Calculated properties

Task: estimate the rev-vdW-DF2 result for the reaction MoO2(NH2)Cl* → MoO2(NH)Cl* + H* on Mo/N-terminated β-Mo2N(001).
Answer: N-H distance in the transition state (breaking bond) 1.49 Å, magnitude of the transition state's imaginary frequency (rigid slab) 1343 cm-1, net Bader charge on the adsorbate in the transition state -1.76 e and zero-point correction to the forward barrier -0.21 eV

Q: What does DD-PBE0 give for oxygen interstitial (O_i) in a-In-Ga-Zn-O with In:Ga:Zn = 5:1:6 (remark: a learned potential made the glass; not checked against measurements, and a related check on crystals missed)?
A: The standard deviation over sites of the transition level (0/-2) is 0.17 eV and the standard deviation over sites of the transition level above valence band (0/-2) is 0.16 eV.

Q: What does RPBE on r2SCAN+rVV10 geometries give for one Cr atom on substrate-free monolayer 1H-WS2 with one vacant W site (remark: the same calculation in r2SCAN+rVV10 missed its lab check)?
A: The binding energy (at its deepest site, against the free atom, positive if bound) is 9.39 eV and the energy relative to an adatom on the pristine sheet (at its deepest site) is -8.85 eV.

Task: estimate the RPBE//rev-vdW-DF2 result for the reaction Ru(Me-amd)2* → Ru(Me-amd)* + Me-amd* on Al-terminated RuAl(100) (Me-amd: N,N'-dimethylacetamidinate) (remark: this method puts whole depositions too far uphill).
Answer: reaction energy (each species adsorbed separately) -0.55 eV